First-principles data

With DFT-HSE06, we obtain for the La-Cu pair (La_Al–Cu_i) in corundum (Al2O3) (charge 0, spin 1/2, about C1 symmetry, nucleus: O with 4 Al at 1.87 to 2.09 Å, 3.32 Å from the atom with the most spin) (remark: this charge is never the stable one) an isotropic hyperfine parameter a for ¹⁷O of -34.5 MHz, a ¹⁷O dipolar hyperfine coupling T (A∥ = a_iso + 2T) of -3.00 MHz, an oxygen-17 quadrupole coupling constant (QCC) of 1.66 MHz, an asymmetry parameter η of 0.72, an integrated spin magnetization in the atom's Voronoi volume of 0.028 electrons and a l = 0 projected spin population in the atom's PAW sphere of 0.004 electrons.
With DD-PBE0 on HSE06 geometries, we obtain for the La-vacancy pair (LaHf–VO) in HfZrO4 (Pc) (polar orthorhombic phase, Hf and Zr in alternate (001) planes, charge 0, spin 1/2, on the O site with 2 Hf and 1 Zr at a mean 2.11 Å, about C1 symmetry, nucleus: O with 1 Hf at 2.10 Å, 2 Zr at 2.13 to 2.26 Å and 1 La at 2.49 Å, 5.95 Å from the atom with the most spin) an isotropic hyperfine parameter a for ¹⁷O of -8.30 MHz, a ¹⁷O dipolar hyperfine coupling T (A∥ = a_iso + 2T) of -1.16 MHz and an integrated spin magnetization in the atom's Voronoi volume of 0.009 electrons.
Calculations on C on O's site next to Sc on Hf's site in HfO2 (Pca21) (charge 0, spin 1/2, on the O site with 3 Hf at a mean 2.10 Å, about C1 symmetry, nucleus: O with 3 Hf at 2.04 to 2.12 Å, 2.65 Å from the atom with the most spin) with PBEsol on HSE06 geometries (remark: this charge is never the stable one; the electron may be partly the host's own) yield an isotropic hyperfine parameter a for ¹⁷O of -7.29 MHz, a ¹⁷O dipolar hyperfine coupling T (A∥ = a_iso + 2T) of -3.95 MHz, an oxygen-17 quadrupole coupling constant (QCC) of 1.49 MHz and an integrated spin magnetization in the atom's Voronoi volume of 0.029 electrons.
Calculations on the F-Sr pair (FO–SrZr) in monoclinic ZrO2 (charge 0, spin 1/2, on the O site with 3 Zr at a mean 2.09 Å, about C1 symmetry, nucleus: O with 1 O at 2.09 Å and 4 Zr at 2.21 to 2.44 Å, 2.09 Å from the atom with the most spin) with DFT-HSE06 (remark: this charge is never the stable one) yield an isotropic hyperfine parameter a for ¹⁷O of -78.7 MHz, a ¹⁷O dipolar hyperfine coupling T (A∥ = a_iso + 2T) of -67.3 MHz, an oxygen-17 quadrupole coupling constant (QCC) of -6.38 MHz, an asymmetry parameter η of 0.03, an integrated spin magnetization in the atom's Voronoi volume of 0.414 electrons and a l = 0 projected spin population in the atom's PAW sphere of 0.012 electrons.